Computed values

Task: estimate the HSE06 result for an O vacancy near the o-HfO2(100)/a-Al2O3 interface (5.9 Å into the orthorhombic HfO2 from interface 1, at a site bonded to 3 Hf) (remark: one site in one model; shallow levels aren't counted; the defect moves or rebonds away from this site).
Answer: stable charge with the Fermi level at the VBM of orthorhombic HfO2 2 e and stable charge with the Fermi level at the CBM of orthorhombic HfO2 -2 e

Task: estimate the PBEsol result for Ir Σ5 (001) twist GB (fcc) with N (one solute atom per 0.74 nm²) (remark: the same calculation in r2SCAN missed its lab check).
Answer: segregation energy from an interstitial site in bulk Ir (negative if bound) (most stable site) -1.70 eV

Task: estimate the HSE06 on r2SCAN geometries result for a lattice N atom given an initial recoil energy in trisilicon tetranitride (β-Si3N4 structure, on a threefold axis, bonded to 3 Si, 182-atom cell at 0 K, kicked about 3° off the line of one of its bonds, towards that neighbour, 3° from pointing at a bonded neighbour, 87° from the c axis, on a line that passes 0.1 Å from the Si atom 1.7 Å ahead, one trajectory after a recoil of 51.4 eV) (remark: not checked against measurements).
Answer: energy stored in the relaxed damage 6.08 eV

Task: estimate the PBEsol on HSE06 geometries result for W incorporated on the Sn sublattice (W_Sn) in cassiterite (tin(IV) oxide) (charge +1, spin 1/2, about D2h symmetry, nucleus: O with 1 W at 1.95 Å and 2 Sn at 2.15 Å, 1.95 Å from the atom with the most spin, mean of 2 alike) (remark: sensitive to the k-mesh).
Answer: isotropic ¹⁷O hyperfine coupling a 0.80 MHz, axial ¹⁷O hyperfine coupling b (A∥ = a + 2b) 1.23 MHz, quadrupole coupling eQVzz/h of ¹⁷O 3.71 MHz and net spin on the atom (in its Voronoi cell) -0.002 electrons

Q: What does harmonic transition-state theory on rev-vdW-DF2 give for the reaction Rh(EtCp)(cod)* → Rh(cod)* + (EtCp)* on Rh(211) precovered with 1.1 (EtCp) per nm² (1.78 nm² cell, cod: 1,5-cyclooctadiene) (remark: this method missed its lab check on clean surfaces' barriers; an adsorbate's ring lies on the surface, and has nearly left its metal; may be too fast, as any rise to the separated fragments isn't counted)?
A: The log10 of the forward rate constant in s⁻¹ (200 °C) is 11.8, the log10 of the forward rate constant in s⁻¹ (300 °C) is 11.9 and the log10 of the forward rate constant in s⁻¹ (400 °C) is 12.0.

Q: What does r2SCAN give for decohesion between adjacent (01-11) planes in aluminum(III) oxide [No. 167] (corundum-type structure, a corrugated cut whose sides interlock by 0.44 Å, with O outermost on both sides) (remark: this cut was chosen for its relaxed work, and a flat one may break fewer bonds)?
A: The rigid separation energy (at a rigid opening of 0.15 Å) is 0.259 J/m², the rigid separation energy (at a rigid opening of 0.3 Å) is 0.846 J/m², the rigid separation energy (at a rigid opening of 0.45 Å) is 1.563 J/m², the rigid separation energy (at a rigid opening of 0.6 Å) is 2.300 J/m², the rigid separation energy (at a rigid opening of 0.8 Å) is 3.206 J/m² and the rigid separation energy (at a rigid opening of 1.05 Å) is 4.144 J/m².

Task: estimate the r2SCAN result for an In atom (bonded to 5 O and 1 H; to 6 O without the defect; 2.08 Å from the defect) at interstitial H (charge -1; as H on metal; nearest metals In at 1.9 Å, In at 2.1 Å, In at 2.9 Å, In at 3.3 Å and In at 3.4 Å) in amorphous form of In2O3 (remark: not checked against measurements; a learned potential made the glass; usually not the lowest form at this charge; without the cell's charged background, about 0.2 eV higher per unit of positive charge; with the core hole its sign may differ).
Answer: initial-state In 1s binding-energy shift (relative to its element's mean in the defect-free film) -0.01 eV and initial-state In 1s binding-energy shift (relative to the same atom without the defect) -0.13 eV

Task: estimate the r2SCAN+rVV10 result for antipolar orthorhombic (Pbca) ZrO2 with Ba on 6.25% of the cation sites and Mo on 6.25% of the cation sites (stress-free, one quasi-random Zr28Ba2Mo2O64 cell).
Answer: effective coordination number of Ba 7.1, mean bond length of Ba 2.512 Å, effective coordination number of Zr 6.6, mean bond length of Zr 2.149 Å, effective coordination number of Mo 6.3 and mean bond length of Mo 1.972 Å

Q: What does r2SCAN molecular dynamics give for the recoil ejection of H from the surface of aminated monoclinic HfO2(001), with 3.8 bridging NH2 and 3.8 bridging OH per nm² (kick along the outward normal to the H atom, which has 1 H-O bond to the surface and lies 1.39 Å below the highest atom, 1.06 nm² cell at 0 K) (remark: not checked against measurements; from the kinematics of one elastic head-on hit from behind, so not a sputtering threshold)?
A: The minimum He ion energy to give the threshold recoil is 9.09 eV, the minimum Ne ion energy to give the threshold recoil is 32.3 eV, the minimum Ar ion energy to give the threshold recoil is 60.9 eV, the minimum Kr ion energy to give the threshold recoil is 124 eV, the minimum Xe ion energy to give the threshold recoil is 193 eV and the minimum electron energy to give the threshold recoil is 2.68 keV.

Task: estimate the DD-PBE0 on HSE06 geometries result for Mg on B's site next to Si on B's site in BN [F-43m] (charge +1, spin 1/2, about Cs symmetry, nucleus: N with 3 B at 1.53 to 1.54 Å and 1 Mg at 1.84 Å, with the most spin).
Answer: isotropic ¹⁴N hyperfine coupling a 27.2 MHz, axial ¹⁴N hyperfine coupling b (A∥ = a + 2b) 26.4 MHz, quadrupole coupling eQVzz/h of ¹⁴N 1.24 MHz and net spin on the atom (in its Voronoi cell) 0.463 electrons

Task: estimate the r2SCAN + Landauer transport result for Mn substituting for Ti at the (131) twin boundary in C54 TiSi2 (1.37 solute atoms per nm², with a the shortest axis and c the longest) (remark: this method missed its lab check on pure metals' clean boundaries; what a magnetic solute adds depends strongly on the functional; the functionals differ on the solute's moment; may not be converged).
Answer: specific resistance of one spin channel alone (spin up) 4.05 fΩ m² and specific resistance of one spin channel alone (spin down) 3.52 fΩ m²

Q: What does r2SCAN on r2SCAN+rVV10 geometries give for a surface O atom (bonded to Zn, and to C of the adsorbate; accepting an H bond from O; 0.7 Å above the adsorbate-free surface's top heavy atom) beside intact adsorbed Mo(CO)6 on hydroxylated wurtzite ZnO(0001) surface with 5.6 OH per nm² in bridge sites (coverage 0.92 per nm²) (remark: the slab has an unscreened polarization field; a bond of the surface opens)?
A: The Bader charge of O (ground state) is -1.26 e and the Bader charge of O (with the core hole, counting its charge) is -0.76 e.

Task: estimate the DD-r2SCAN result for a defect pair of P incorporated on the Ge sublattice and a vacancy on the Ge sublattice (P_Ge–V_Ge) in zinc-blende Si0.5Ge0.5 (an ordered alloy, net spin 1 μB at charge 0 and 0 μB at charge -1) (remark: the same atoms are lower as another defect; it has rearranged away from the named sites; a lower electronic state was found; other motions may carry the capture; one vibration describes it poorly; from an extrapolated curve; such barriers missed their lab check, and real ones can be far lower).
Answer: Marcus capture barrier (electron capture at charge 0) 0.11 eV

Q: What does rev-vdW-DF2 give for Si(CH3)2[N(CH3)2]2 adsorbed on the bare (100) surface of Cu (coverage 0.99 per nm², intact)?
A: The shortest bond from adsorbate N to surface Cu is 2.30 Å.

Q: What does harmonic transition-state theory on RPBE//rev-vdW-DF2 give for breakdown of SiCl(CH3)3 already adsorbed on tungsten (110) into SiCl(CH3)2* and CH3* (remark: the path may rise further; a lower path, on which other bonds change too, may exist; only an estimate, as no saddle converged; further bonds break past the saddle; the reactant is unbound in this method, so this means little)?
A: The log10 of the forward rate constant in s⁻¹ (200 °C) is 0.6, the log10 of the forward rate constant in s⁻¹ (300 °C) is 2.5 and the log10 of the forward rate constant in s⁻¹ (400 °C) is 3.9.

Task: estimate the PBEsol ΔSCF on HSE06 geometries result for a Hf atom (bonded to 7 O at 1.98 to 2.68 Å and 1 H at 2.04 Å; bonded to the added H; 0.8 Å into the orthorhombic Hf0.5Zr0.5O2 from the interface) at an O vacancy with added H (charge +1; 0.8 Å into the orthorhombic Hf0.5Zr0.5O2 from the interface) in a stack of o-phase Hf0.5Zr0.5O2(100) on an amorphous SiO2 layer (remark: atoms' shifts narrowly missed their lab check; one small model of the interface; the alloy is an ordered stand-in; the frozen core made Hf's shifts 21% too large in test molecules).
Answer: core-level Hf 4f binding-energy shift (relative to the same atom without the defect) 0.37 eV, initial-state part of the Hf 4f shift (relative to the same atom without the defect) 0.48 eV and final-state (screening) part of the Hf 4f shift (relative to the same atom without the defect) -0.11 eV